First-principles data

CCSD(T)//ωB97X-D3(BJ) predicts that the gas-phase dissociative ionization e⁻ + HfF4(OH2) → HfF3(OH2) + F⁺ + 2 e⁻ (remark: not checked against measurements) has a thermochemical threshold at 0 K of 24.33 eV.

rev-vdW-DF2 gives atomic Ir adsorbed on Al/Ir-terminated IrAl(110) precovered with 3.9 I per nm² (supercell area of 1.02 nm²) a nearest-neighbour Ir_ads–Al_surf distance of 2.40 Å and a shortest adsorbate-surface Ir-Ir bond length of 2.88 Å.